DFT results

compound	space group	case	theory	remark	surface energy per unit area [J m-2]
Hf2TaW3 (11-20)	R-3m, #166	-	DFT-r2SCAN	-	3.06
TaW2Pd (201)	P42/mmc, #131	-	DFT-r2SCAN	-	2.86
Ge3Te4 (01-15)	R-3m, #166	-	r2SCAN+rVV10	-	0.36
PaPt5Al (111)	P4/mmm, #123	-	DFT-r2SCAN	-	1.71
MnSn3O8 (21-1)	P2/c, #13	-	r2SCAN+rVV10	-	1.62
Nb3AsS6	P63/mcm	(0001) surface, another cut	DFT-r2SCAN	may be polar	0.46
MoPt2-type VPt2 (031)	Immm, #71	-	DFT-r2SCAN	-	2.07
double perovskite strontium aluminum niobate (100)	-	-	DFT-r2SCAN	-	1.38
HgSi2O4 (11-20)	P3m1, #156	-	DFT-r2SCAN	perhaps lowered by a distortion	1.56
GdSc22AlTe12S24	Pm	(021) surface	r2SCAN+rVV10	-	0.51
MgIr (210)	Pm-3m, #221	-	r2SCAN+rVV10	-	2.20
Ni5Pt3 (0001)	P3m1, #156	-	DFT-PBEsol	-	1.54
CsCuThSe3 (130)	Cmcm, #63	-	DFT-r2SCAN	-	0.38
BaAgZnAlTe4 (100)	I-4, #82	-	r2SCAN+rVV10	-	0.38
Cu2SiTe3	Cc	(13-3) surface	r2SCAN+rVV10	may be polar	0.50
Sr16PbBi7PtSc7O48 (100)	P-1, #2	-	DFT-r2SCAN	may be polar	1.25